Computed values

Task: estimate the PET-OMat-S+D3(BJ) (machine-learned potential) result for Na2HCl [#166].
Answer: volume per atom 17.8 A^3/atom